Calculated properties

vdW-DF predicts that the (11-20) surface of BaCaPt2Ga2 (P-3m1) (4.4 Å film) (remark: doubtful: it includes the strain energy of another functional's geometry) has a surface energy σ of 0.77 J m⁻². HSE06 predicts that the (001) facet of FeBi<sub>2</sub>F<sub>8</sub> (iron bismuth fluoride) (C2/m) (8.8 Å film) has a surface energy σ of 0.24 J m⁻². SCAN+rVV10 predicts that the (11-20) facet of RuTlF<sub>6</sub> (ruthenium thallium fluoride) (R-3m) (7.7 Å film) (remark: doubtful: it includes the strain energy of another functional's geometry) has a surface energy σ of 0.15 J m⁻². MACE-MPA-0 (machine-learned potential) predicts that the (101) facet of Nb-Mo compound NbMo<sub>4</sub> (I4/m) (8.6 Å film) has a surface energy σ of 3.06 J m⁻². r²SCAN gives the (110) facet of Pt-Zn-Ga compound Pt<sub>5</sub>Zn<sub>4</sub>Ga (P4/mmm) (8.0 Å film) a surface energy σ of 1.63 J m⁻². vdW-DF-C09 gives the (110) facet of Rh-Co compound Rh<sub>4</sub>Co (I4/m) (12.5 Å film) (remark: doubtful: it includes the strain energy of another functional's geometry) a surface energy σ of 3.32 J m⁻². HSE06 gives the (11-20) surface of WN2 (P6422) (6.8 Å film) (remark: doubtful: it includes the strain energy of another functional's geometry) a surface energy σ of 2.74 J m⁻². PET-OMat-S+D3(BJ) (machine-learned potential) predicts that the (110) facet of Ba<sub>2</sub>SrSeO<sub>6</sub> (Fm-3m) (8.8 Å film) has a surface energy σ of 1.34 J m⁻².